First-principles data

Calculations on the reaction Zn(C2H5)2(g) → ZnC2H5* + C2H5* (dissociative adsorption; ZnC2H5 goes to the P atom and C2H5 to the Ga atom) at two bonded surface atoms (bare Ga and bare P) on clean (110)-oriented GaP surface (periodic cell with a 1.25 nm² cross section) with r2SCAN+rVV10 yield a zero-point correction to the adsorption energy of the unreacted molecule of 0.00 eV and a ZPE(product) − ZPE(separated reactants) of 0.02 eV.
Calculations on the etch step (*O)SiF3 + HCOOH(g) → *OH + SiF3(OCHO)(g) (HCOOH breaking the last Si-O back bond; once the site has reacted with 2 HF) on α-cristobalite SiO2(101) surface with 4.9 single silanols/nm² (periodic slab with a lateral area of 1.63 nm²) with r2SCAN+rVV10 yield a ΔZPE for reactant adsorption of 0.05 eV and a ZPE correction to the reaction energy (separated reactants → separated products) of -0.01 eV.
With r2SCAN+rVV10, we obtain for the reaction Ga(CH3)3(g) → Ga(CH3)2* + CH3* (dissociative adsorption) at the two atoms of one dimer (bare Si and bare Si) on otherwise Cl-covered Si(001)-2×1 (2.36 nm² cell) a zero-point correction to the adsorption energy of the unreacted molecule of 0.09 eV and a ZPE(product) − ZPE(separated reactants) of 0.12 eV.
With r2SCAN+rVV10, we obtain for the reaction SiH2Cl2 → SiH2Cl* + Cl* (dissociative adsorption) on clean monoclinic ZrO2(-111) (periodic cell with a 1.33 nm² cross section) a zero-point correction to the adsorption energy of the unreacted molecule of 0.05 eV and a ZPE(product) − ZPE(separated reactants) of 0.06 eV.
With r2SCAN+rVV10, we obtain for the reaction O-H* + HfCl4 → O-HfCl3* + HCl (first ligand exchange) on hydroxylated monoclinic HfO2(-111), with 2.3 terminal OH, 2.3 bridging OH and 2.3 H2O per nm² (periodic cell with a 1.31 nm² cross section) (remark: includes a rearrangement of the surface; other bonds change too) a zero-point correction to the adsorption energy of the unreacted molecule of 0.02 eV.
With r2SCAN+rVV10, we obtain for the etch step *AlCl + Cl2(g) → *AlCl-Cl + Cl (on 1 Al), where Cl is shared with Al (Cl2 splitting its Cl-Cl bond; once the site has reacted with 1 Cl2) on bare AlN(10-10) (0.93 nm² cell) a ΔZPE for reactant adsorption of 0.03 eV.
Calculations on the ligand transfer O* + SiF4 → O-SiF3* + F*, which hands F to a top Mg atom (originally bonded to 5 O) on bare MgO(100) (1.41 nm² cell) with r2SCAN+rVV10 yield a ΔZPE of adsorption before reaction of 0.04 eV.
With r2SCAN+rVV10, we obtain for the reaction InCl3(g) → InCl2* + Cl* (dissociative adsorption; the two halves go to neighbouring atoms of two dimers in one row) at whichever two nearby dimer atoms give the lowest path (bare Ge and bare Ge) on 2×1 reconstruction of the clean Ge(001) surface (2.56 nm² slab cell) a zero-point correction to E_ads before reaction of 0.03 eV.
With r2SCAN+rVV10, we obtain for the reaction CBr4(g) → CBr3* + Br* (dissociative adsorption; CBr3 goes to the Sb atom and Br to the Ga atom) at two bonded surface atoms (bare Ga and bare Sb) on GaSb(110) surface without adsorbates (1.58 nm² slab cell) a zero-point correction to E_ads before reaction of 0.00 eV and a difference in zero-point energy between the product and the separated reactants (product minus reactants) of 0.00 eV.
Calculations on the etch step (*N)2(*NH)SiF + HCl(g) → (*N)(*NH)SiClF + *NH (HCl breaking the Si-N back bond (to *N)) on β-Si3N4(0001) terminated with 6.0 NH2/nm² and 6.0 NH/nm² (lateral cell area of 1.50 nm²) with r2SCAN+rVV10 (remark: a proton is already shared or passed in the adsorbed state) yield a ΔZPE of adsorption before reaction of 0.16 eV.
With r2SCAN+rVV10, we obtain for the reaction O-H* + AlCl3 → O-AlCl2* + HCl (first ligand exchange) on hydroxylated β-Ga2O3(010), with 5.8 terminal OH and 5.8 bridging OH per nm² (1.37 nm² cell) a zero-point correction to E_ads before reaction of 0.04 eV and a ZPE correction to the reaction energy, separated reactants → separated products of -0.12 eV.
With r2SCAN+rVV10, we obtain for the ligand transfer Cl* + Ga(CH3)3 → CH3* + GaCl(CH3)2, which hands CH3 to a top Cu atom (originally bonded to 3 Cl) on CuCl(110) (lateral cell area of 1.60 nm²) (remark: the whole slab distorted, so it may not be the real surface) a ΔZPE of adsorption before reaction of 0 eV.